DFT results

## ordered Hf0.5Zr0.5O2 (space group #7), (H_i–Y_Hf) defect complex, polar orthorhombic phase, Hf and Zr in alternate (001) planes, charge 0, atom: O with 1 Zr at 2.06 Å, 1 Hf at 2.09 Å and 1 Y at 2.15 Å, 2.1 Å from the defect
HSE06 ΔSCF on r²SCAN geometries results
remark: such values missed their lab check
O 1s binding energy shift with respect to the corresponding site in the pristine bulk: -0.25 eV
ΔEB(O 1s) relative to the perfect-crystal O site average: -0.49 eV

## amorphous Ga-Zn oxide (Ga:Zn = 5:1), O atom (of a hydroxyl; neighbours Ga at 1.88 Å (which has 4 O), Ga at 1.91 Å (5 O); H at 0.997 Å; 1.0 Å from the defect) at interstitial H (charge +1; as a hydroxyl; nearest metals Ga at 2.5 Å, Ga at 2.6 Å, Ga at 2.6 Å, Ga at 2.7 Å and Ga at 3.3 Å)
HSE06 ΔSCF on r²SCAN geometries results
remark: a learned potential made the glass; includes a lasting rearrangement of the glass; without the cell's charged background, about 0.2 eV higher per unit of positive charge
O 1s chemical shift in binding energy, referenced to the average of all O sites in the defect-free film: 1.05 eV

## beta-gallium(III) oxide (space group #12), (V_O–Be_Ga) defect complex, charge +1, on the O site with 3 Ga at 1.84 to 1.94 Å and the Ga site with 4 O at 1.84 to 1.87 Å, atom: O with 1 Be at 1.58 Å and 3 Ga at 2.05 to 2.06 Å, 1.6 Å from the defect
r²SCAN ΔSCF results
remark: such values missed their lab check
O 1s binding energy shift with respect to the corresponding site in the pristine bulk: 0.01 eV
ΔEB(O 1s) relative to the perfect-crystal O site average: 0.11 eV
initial-state term of ΔEB(O 1s) (defective minus perfect crystal, same site): -0.20 eV
final-state relaxation contribution to the O 1s BE shift from the perfect-lattice value at the same site: 0.21 eV